DFT results

r2SCAN+D4 gives Bi$_{2}$CdS$_{4}$ in Fd-3m, #227 a ρ$_{calc}$ of 5.85 g/cc.
optB86b-vdW predicts that TlGe3TeI5 in P3m1 has a ρ$_{calc}$ of 5.65 g/cc and a decomposition energy (negative if stable) of 52 meV atom⁻¹.
DFT-r2SCAN predicts that ScZr2Zn in P4/mmm has a ρ$_{calc}$ of 5.90 g/cc, a cohesive energy of 4.31 eV atom⁻¹ and a DOS at the Fermi level of 0.935 per eV per atom.
r2SCAN+rVV10 gives SrIF in P4/nmm a ρ$_{calc}$ of 4.90 g/cc, a decomposition energy (negative if stable) of -61 meV atom⁻¹ and a cohesive energy of 4.60 eV atom⁻¹.
As measured, RuSbTe (P21/c) has a density of 8.87 g/cm³ (arsenopyrite type, 298 K, X-ray density). DFT-r2SCAN gives arsenopyrite-type RuSbTe a ρ$_{calc}$ of 8.64 g/cc, a decomposition energy (negative if stable) of -37 meV atom⁻¹ and a cohesive energy of 4.08 eV atom⁻¹.
r2SCAN+rVV10 gives BaAuGe in P6$_{3}$/mmc, #194 a ρ$_{calc}$ of 8.13 g/cc, a decomposition energy (negative if stable) of 36 meV atom⁻¹, a cohesive energy of 4.08 eV atom⁻¹ and a DOS at the Fermi level of 0.78 per eV per atom.
DFT-r2SCAN predicts that VMo$_{2}$B$_{4}$ in Immm, #71 has a ρ$_{calc}$ of 7.35 g/cc, a decomposition energy (negative if stable) of 24 meV atom⁻¹, a cohesive energy of 6.42 eV atom⁻¹ and a DOS at the Fermi level of 0.37 per eV per atom.
r2SCAN+rVV10 gives CsCuS in Cmcm, #63 a ρ$_{calc}$ of 3.76 g/cc, a decomposition energy (negative if stable) of 51 meV atom⁻¹ and a cohesive energy of 3.50 eV atom⁻¹.
r2SCAN+rVV10 predicts that As$_{2}$O$_{2}$S in Pmn2$_{1}$, #31 has a ρ$_{calc}$ of 3.81 g/cc, a decomposition energy (negative if stable) of 61 meV atom⁻¹ and a cohesive energy of 3.84 eV atom⁻¹.
DFT-r2SCAN predicts that NdNi4In in F-43m has a ρ$_{calc}$ of 9.25 g/cc, a decomposition energy (negative if stable) of 18 meV atom⁻¹ and a DOS at the Fermi level of 0.60 per eV per atom.
DFT-r2SCAN predicts that RaBaNb$_{2}$O$_{7}$ in Cmc2$_{1}$, #36 has a ρ$_{calc}$ of 6.53 g/cc, a decomposition energy (negative if stable) of 16 meV atom⁻¹ and a cohesive energy of 6.43 eV atom⁻¹.
DFT-r2SCAN gives La4BiO4(SO4)(OH)S2 in Pm a ρ$_{calc}$ of 5.59 g/cc and a cohesive energy of 5.65 eV atom⁻¹.
DFT-r2SCAN gives Pb$_{3}$SnS$_{4}$ in R3m, #160 a ρ$_{calc}$ of 6.77 g/cc, a decomposition energy (negative if stable) of 14 meV atom⁻¹ and a cohesive energy of 3.55 eV atom⁻¹.
When HfGeTe4 (orthorhombic, Cmc21) is measured, the density is 7.35 g/cm³ (113 K, X-ray density). DFT-r2SCAN predicts that HfGeTe4 in Pmn21 has a ρ$_{calc}$ of 6.38 g/cc, a decomposition energy (negative if stable) of 10 meV atom⁻¹ and a cohesive energy of 3.74 eV atom⁻¹.
In the lab, K2Sn2O3 (rhombohedral, R-3m) shows a density of 3.98 g/cm³. DFT-r2SCAN gives K$_{2}$Sn$_{2}$O$_{3}$ in R32, #155 a ρ$_{calc}$ of 4.06 g/cc, a decomposition energy (negative if stable) of 5 meV atom⁻¹ and a cohesive energy of 3.98 eV atom⁻¹.
r2SCAN+rVV10 predicts that BaAu$_{2}$Sb$_{2}$ in P2$_{1}$/m, #11 has a ρ$_{calc}$ of 9.80 g/cc, a decomposition energy (negative if stable) of -15 meV atom⁻¹, a cohesive energy of 3.76 eV atom⁻¹ and a DOS at the Fermi level of 0.36 per eV per atom.
DFT-r2SCAN predicts that ordered In$_{0.5}$Ga$_{0.5}$S in R3m, #160 has a ρ$_{calc}$ of 4.14 g/cc, a decomposition energy (negative if stable) of 38 meV atom⁻¹ and a cohesive energy of 3.49 eV atom⁻¹.
Measurements on TeO2 (P41212) find a density of 5.75 g/cm³ and a cohesive energy of 3.57 eV per atom (heats of formation). DFT-r2SCAN gives gamma-tellurium dioxide a ρ$_{calc}$ of 5.57 g/cc, a decomposition energy (negative if stable) of -64 meV atom⁻¹ and a cohesive energy of 3.71 eV atom⁻¹.
r2SCAN+rVV10 predicts that barium cyanate in R-3, #148 has a ρ$_{calc}$ of 3.82 g/cc and a cohesive energy of 6.11 eV atom⁻¹.
DFT-r2SCAN predicts that LiTe$_{2}$ in P-3m1, #164 has a ρ$_{calc}$ of 5.56 g/cc, a decomposition energy (negative if stable) of 342 meV atom⁻¹, a cohesive energy of 2.29 eV atom⁻¹ and a DOS at the Fermi level of 0.59 per eV per atom.
DFT-r2SCAN predicts that Lu$_{3}$Ni$_{2}$Ir$_{4}$B$_{3}$ in C222, #21 has a ρ$_{calc}$ of 13.90 g/cc, a cohesive energy of 6.51 eV atom⁻¹ and a DOS at the Fermi level of 0.49 per eV per atom.
DFT-r2SCAN gives BeZrN$_{2}$ in P6$_{3}$/mmc, #194 a ρ$_{calc}$ of 4.22 g/cc.
optB86b-vdW gives PbPtI$_{6}$ in P312, #149 a ρ$_{calc}$ of 5.88 g/cc and a decomposition energy (negative if stable) of 51 meV atom⁻¹.
DFT-r2SCAN gives Li$_{2}$SiN$_{2}$ in Ibam, #72 a ρ$_{calc}$ of 2.43 g/cc and a cohesive energy of 4.53 eV atom⁻¹.